Computed values

formula, space group, case, method, result
AgPRuSr, No. 129, -, DFT (PBEsol), V/N 21.2 A^3/atom
Mg3In, P63/mmc, -, OFR2, electronic density of states near the Fermi level (within about 0.4 eV) 0.420 states/eV per atom
TiMo2Al2, P4/mbm, "(100) surface, 13.5 Å film", rev-vdW-DF2, E_vac − EF 4.38 eV
TaNi5, C2/m, "(100) surface, 15.2 Å film", hybrid DFT (HSE06), electronic density of states near the Fermi level (within about 0.2 eV) 0.374 states/eV per atom